{"formula": "Ti8In", "sg": "I4/mmm", "xc": "vdW-DF-C09", "density of states within about 0.2 eV of the Fermi level [states/eV per atom]": 1.226}
{"formula": "monoclinic ZrMoTe4", "sg": "Cm, no. 8", "case": "sheet, 2L", "xc": "DFT-r2SCAN", "work function [eV]": 5.34}
{"formula": "trigonal La3AuAl3Si2", "sg": "P31m, no. 157", "case": "neutral Al_Si, pure-element reservoirs, 27-atom supercell", "xc": "MS2", "remark": "doubtful: it includes the strain energy of another functional's geometry", "formation energy [eV]": 0.33}
{"formula": "rhombohedral La4Ti3O12", "sg": "R-3, no. 148", "case": "Mn_Ti (site 2 of 2), sublattice concentration 1/6", "xc": "DFT-PBEsol", "net spin moment of the cell [μB]": 3}
{"formula": "Nb3TeI7", "sg": "P3m1", "case": "sheet, 2 layers", "xc": "rev-vdW-DF2", "remark": "doubtful", "electron affinity [eV]": 4.18}
{"formula": "monoclinic La3Pt2Si4 (001) surface", "sg": "C2/m, no. 12", "case": "8.3 Å thick film", "xc": "DFT-HSE06", "calculated band gap [eV]": 0.00}
{"formula": "Rb4ICl7", "sg": "Amm2", "xc": "DFT-r2SCAN", "remark": "doubtful: the cell and its end members may not have kept one structure", "energy of mixing from RbCl2 and RbI2 in the I4/mmm structure [meV/atom]": 45.58}
{"formula": "LaFBrI", "sg": "R3m", "case": "Cl substituting for I, 1 in 7", "xc": "PBE0", "calculated widest gap near the Fermi level [eV]": 4.970, "calculated gap between filled and empty levels [eV]": 4.970}
{"formula": "tetragonal SrMg4La5", "sg": "P4/mmm, no. 123", "case": "neutral Mg_La (13-fold site), 40-atom supercell", "xc": "DFT-HSE06", "density of states within about 0.4 eV of the Fermi level [states/eV per atom]": 0.923}
{"formula": "tetragonal ordered Hf0.5Zr0.5NbSn", "sg": "I4mm, no. 107", "case": "Al_Sn (next to 4 Hf, 4 Nb and 1 Zr), sublattice concentration 1/10", "xc": "r2SCAN+rVV10+SOC", "remark": "doubtful: it includes the strain energy of another functional's geometry", "substitution energy [eV]": 0.37}
{"formula": "orthorhombic SnReS4", "sg": "Pmma, no. 51", "case": "sheet, 1-layer slab", "xc": "DFT (LDA)", "density of states within about 0.2 eV of the Fermi level [states/eV per atom]": 0.410}
{"formula": "monoclinic InGa5AlSb7", "sg": "Cm, no. 8", "case": "closely spaced impurity pair", "xc": "CAM-B3LYP+SOC", "calculated widest gap near the Fermi level [eV]": 2.732, "calculated gap between filled and empty levels [eV]": 2.732}
{"formula": "tetragonal ZnSe", "sg": "P42/mnm, no. 136", "xc": "revTPSS", "remark": "doubtful: the k-mesh, or the interpolation on it, may be too coarse", "reflectance at 589 nm [%]": 22.92, "refractive index at 589 nm": 2.800, "extinction coefficient at 589 nm": 0.301, "lab value": "ZnSe (F-43m): refractive index = 2.44 (in the infrared)"}
{"formula": "tetragonal ordered Ta0.2Nb0.8Mn (101) surface", "sg": "P4/mmm, no. 123", "case": "8.9 Å thick film", "xc": "DFT-HSE06", "work function [eV]": 3.76}
{"formula": "Zr4PtZn", "sg": "C2/m", "xc": "DFT-PBEsol", "formation energy [eV/atom]": -0.46}
{"formula": "orthorhombic Ta2Nb2Pt5", "sg": "Immm, no. 71", "xc": "PET-OMat-S (machine-learned potential)", "volume [Å³/atom]": 16.6}
{"formula": "Ac2MnNiO6", "sg": "C2/m", "case": "Zn substituting for Mn, 1 in 4", "xc": "vdW-DF2", "calculated gap between filled and empty levels [eV]": 0.000}
{"formula": "trigonal U2AsN2 (11-20) surface", "sg": "P-3m1, no. 164", "case": "7.6 Å thick film", "xc": "DFT-PBEsol", "surface energy [J/m2]": 1.63}
{"formula": "tetragonal Hf6MoAl (100) surface", "sg": "I4/mmm, no. 139", "case": "4.5 Å thick film", "xc": "DFT-PBEsol", "surface energy [J/m2]": 1.81}
{"formula": "Cs2InCrI6", "sg": "Fm-3m", "xc": "DFT-HSE06", "remark": "not the ground state", "calculated band gap [eV]": 1.09}
{"formula": "CoSbP", "sg": "P21/c", "xc": "PET-OMat-S+D3(BJ) (machine-learned potential)", "formation energy [eV/atom]": -0.45}
{"formula": "Zn3V2O8", "sg": "Cmce", "case": "Au substituting for Zn (site 2 of 2), 1 in 6", "xc": "DFT-r2SCAN", "substitution energy [eV]": 4.78}
{"formula": "Hf3Si", "sg": "I4/mmm", "xc": "PET-OMAD-S (machine-learned potential)", "volume [Å³/atom]": 19.0}
{"formula": "ZrMoSi4C6", "sg": "Pmm2", "case": "Hf substituting for Zr, 1 in 4", "xc": "r2SCAN+rVV10", "density of states within about 0.4 eV of the Fermi level [states/eV per atom]": 0.177}
{"formula": "monoclinic PtCu2Ag3", "sg": "Cm, no. 8", "xc": "DFT (LDA)", "remark": "doubtful: it includes the strain energy of another functional's geometry", "formation energy [eV/atom]": 0.07}
{"formula": "Hf2Sn2S5Te3", "sg": "Cm", "case": "neutral Sn interstitial, 36-atom cell, from the pure elements", "xc": "DFT-HSE06", "remark": "doubtful: it includes the strain energy of another functional's geometry", "formation energy [eV]": -0.03}
{"formula": "Pd6CuAs", "sg": "I4/mmm", "xc": "optPBE-vdW", "remark": "doubtful: it includes the strain energy of another functional's geometry", "formation energy [eV/atom]": -0.14}
{"formula": "orthorhombic La3Pt4Ge4", "sg": "Immm, no. 71", "case": "neutral v_La (12-fold site), pure-element reservoirs, 33-atom supercell", "xc": "PET-OMat-S (machine-learned potential)", "formation energy [eV]": 3.91}
{"formula": "Sr2Ga2Ge", "sg": "C2/m", "case": "neutral Sr interstitial, 30-atom cell, from the pure elements", "xc": "DFT-r2SCAN", "formation energy [eV]": 1.98}
{"formula": "tetragonal MgIn2Ga2", "sg": "P4/mbm, no. 127", "case": "Hg_In, sublattice concentration 1/12", "xc": "r2SCAN+D3(BJ)-ATM+SOC", "density of states within about 0.4 eV of the Fermi level [states/eV per atom]": 0.412}
{"formula": "NaCl-type SrO", "case": "Ce_Sr, sublattice concentration 1/16", "xc": "DFT-r2SCAN", "remark": "doubtful: it includes the strain energy of another functional's geometry", "substitution energy [eV]": 0.74}
{"formula": "CuHg2GaTe3S", "sg": "Cm", "xc": "DFT-r2SCAN", "mean distance from S to its 4 nearest neighbours [Å]": 2.471, "mean distance from Te to its 4 nearest neighbours [Å]": 2.728}